DFT-PBEsol predicts that C_i at the Σ9(114)[1-10] STGB in bcc Mo (one C atom per 0.21 nm² of boundary, pulled along its normal at 0 K with the lateral lattice held, 36-site bicrystal 4.5 Å across at its narrowest with boundaries 14 Å apart, strain counted from the clean bicrystal's length, tension positive) (remark: not fully relaxed) has a normal stress at 19.5% elongation of 24.6 GPa and a normal stress at 21% elongation of 25.3 GPa.

DFT-PBEsol gives the Pb_Cu substitutional defect at the Σ5(210)[001] STGB in fcc Cu (one Pb atom per 0.14 nm² of boundary, pulled along its normal at 0 K with the lateral lattice held, 30-site bicrystal 3.6 Å across at its narrowest with boundaries 12 Å apart, strain counted from the clean bicrystal's length, tension positive) (remark: not fully relaxed) a normal stress at 23.25% elongation of 6.2 GPa and a normal stress at 24% elongation of 7.1 GPa.

DFT-PBEsol predicts that Bi substituting for Al at the Σ5 (210)[001] symmetric tilt grain boundary in fcc Al (one Bi atom per 0.18 nm² of boundary, pulled along its normal at 0 K with the lateral lattice held, 32-site bicrystal 4.0 Å across at its narrowest with boundaries 15 Å apart, strain counted from the clean bicrystal's length, tension positive) (remark: a rearranged structure's, as it has already given way in part) has a normal stress at 18% elongation of 6.4 GPa, a normal stress at 18.75% elongation of 6.7 GPa and a normal stress at 19.5% elongation of 4.6 GPa.

DFT-r2SCAN predicts that Ni substituting for W at the Σ7 (321)[-111] symmetric tilt grain boundary in bcc W (one Ni atom per 0.38 nm² of boundary, pulled along its normal at 0 K with the lateral lattice held, 60-site bicrystal 5.5 Å across at its narrowest with boundaries 13 Å apart, strain counted from the clean bicrystal's length, tension positive) has a normal stress at 0% elongation of 7.0 GPa, a normal stress at 3% elongation of 17.4 GPa, a normal stress at 6% elongation of 25.5 GPa, a normal stress at 9% elongation of 31.5 GPa and a normal stress at 9.75% elongation of 32.6 GPa.

DFT-r2SCAN predicts that a perfect crystal of CsCl-type NiAl (pulled normal to (111) at 0 K with the lateral lattice held and no shear, in its smallest cell, which allows no slip, tension positive) has a normal stress at 30% elongation of 29.5 GPa, a normal stress at 33% elongation of 29.1 GPa and a normal stress at 36% elongation of 28.7 GPa.

DFT-r2SCAN gives the Σ11 (113)[1-10] symmetric tilt grain boundary in fcc Ir (pulled along its normal at 0 K with the lateral lattice held, 22-site bicrystal 2.7 Å across at its narrowest with boundaries 13 Å apart, 450 eV cutoff, strain counted from the clean bicrystal's length, tension positive) a normal stress at 0% elongation of 0.3 GPa, a normal stress at 3% elongation of 17.4 GPa, a normal stress at 6% elongation of 30.0 GPa, a normal stress at 7.5% elongation of 34.7 GPa and a normal stress at 8.25% elongation of 36.6 GPa.